| Crystal | Symmetry | Functional | Result |
|---|---|---|---|
| GdIrSi3 | I4mm | DFT (r2SCAN) | number of electrons in occupied 5d states per Gd atom 2.2; Gd 5d-band center vs. E_F (occupied states) -3.53 eV; number of electrons in occupied 4f states per Gd atom 7.1; Gd 4f-band center vs. E_F (occupied states) -5.54 eV; number of electrons in occupied 5d states per Ir atom 8.1; Ir 5d-band center vs. E_F (occupied states) -4.06 eV |
| Au1 In1 Y2 | P4/mmm | DFT (r2SCAN) | number of electrons in occupied 5p states per In atom 2.4; In 5p-band center vs. E_F (occupied states) -2.06 eV |
| ScCoRuIn | F-43m | DFT (r2SCAN) | number of electrons in occupied 5s states per In atom 1.1; In 5s-band center vs. E_F (occupied states) -6.26 eV; number of electrons in occupied 5p states per In atom 2.4; In 5p-band center vs. E_F (occupied states) -2.80 eV |
| C18H15NO3 | P-1 | r2SCAN+rVV10 | number of electrons in occupied 2p states per C atom 2.7; VBM-referenced center of mass of the occupied C 2p partial DOS -4.71 eV; number of electrons in occupied 1s states per H atom 0.7; VBM-referenced center of mass of the occupied H 1s partial DOS -5.02 eV; number of electrons in occupied 2p states per O atom 4.5; VBM-referenced center of mass of the occupied O 2p partial DOS -3.67 eV |
| Y3Ge2Se | Immm | DFT (r2SCAN) | number of electrons in occupied 4p states per Se atom 4.6; Se 4p-band center vs. E_F (occupied states) -3.81 eV |
| Mg2 Rh3 | C2/m | DFT (r2SCAN) | number of electrons in occupied 4d states per Rh atom 8.4; Rh 4d-band center vs. E_F (occupied states) -2.83 eV |
| Ag6GeF12 | R-3 | DFT (r2SCAN) | number of electrons in occupied 2p states per F atom 5.7; F 2p-band center vs. E_F (occupied states) -4.46 eV |
| AgBSe2 | P-1 | r2SCAN+rVV10 | number of electrons in occupied 4d states per Ag atom 9.9; VBM-referenced center of mass of the occupied Ag 4d partial DOS -3.50 eV; number of electrons in occupied 2p states per B atom 2.3; number of electrons in occupied 4p states per Se atom 4.3; VBM-referenced center of mass of the occupied Se 4p partial DOS -3.26 eV |
| F2 K9 O32 Si12 Y3 | P-1 | DFT (r2SCAN) | number of electrons in occupied 2p states per O atom 5.2; VBM-referenced center of mass of the occupied O 2p partial DOS -2.33 eV; number of electrons in occupied 2p states per F atom 5.9; VBM-referenced center of mass of the occupied F 2p partial DOS -0.73 eV |
| C12H11ClN4O2 | P-1 | r2SCAN+rVV10 | number of electrons in occupied 2p states per N atom 3.1; VBM-referenced center of mass of the occupied N 2p partial DOS -5.01 eV; number of electrons in occupied 3p states per Cl atom 5.1; VBM-referenced center of mass of the occupied Cl 3p partial DOS -3.22 eV |
| Au3 Ba2 Ge4 Sn1 | P-4m2 | DFT (r2SCAN) | number of electrons in occupied 5p states per Sn atom 2.6; Sn 5p-band center vs. E_F (occupied states) -3.98 eV; number of electrons in occupied 4s states per Ge atom 1.7; Ge 4s-band center vs. E_F (occupied states) -8.31 eV; number of electrons in occupied 4p states per Ge atom 3.1; Ge 4p-band center vs. E_F (occupied states) -3.02 eV |
| Ir6 La12 Sn1 | Im-3 | DFT (r2SCAN) | number of electrons in occupied 5d states per La atom 2.1; La 5d-band center vs. E_F (occupied states) -1.96 eV; number of electrons in occupied 4f states per La atom 0.2; La 4f-band center vs. E_F (occupied states) -1.81 eV; number of electrons in occupied 5d states per Ir atom 8.0; Ir 5d-band center vs. E_F (occupied states) -2.62 eV |
| Ag1 Ga2 Y1 | Pnma | DFT (r2SCAN) | number of electrons in occupied 4d states per Y atom 2.2; Y 4d-band center vs. E_F (occupied states) -2.91 eV; number of electrons in occupied 4d states per Ag atom 9.7; Ag 4d-band center vs. E_F (occupied states) -5.72 eV; number of electrons in occupied 4s states per Ga atom 1.1; Ga 4s-band center vs. E_F (occupied states) -7.21 eV |
| potassium calcium chloride (KCaCl3) | Cmcm | r2SCAN+rVV10 | number of electrons in occupied 3p states per K atom 6.0; VBM-referenced center of mass of the occupied K 3p partial DOS -11.01 eV; number of electrons in occupied 3p states per Cl atom 5.8; VBM-referenced center of mass of the occupied Cl 3p partial DOS -0.98 eV |
| Pd1 Rh2 Zr3 | Cmmm | DFT (r2SCAN) | number of electrons in occupied 4d states per Zr atom 2.9; Zr 4d-band center vs. E_F (occupied states) -2.81 eV; number of electrons in occupied 4d states per Rh atom 8.3; Rh 4d-band center vs. E_F (occupied states) -3.21 eV; number of electrons in occupied 4d states per Pd atom 9.2; Pd 4d-band center vs. E_F (occupied states) -3.91 eV |
| Al1 Ir1 Rh1 Ta1 | I-4m2 | DFT (r2SCAN) | number of electrons in occupied 3p states per Al atom 2.3; Al 3p-band center vs. E_F (occupied states) -4.49 eV |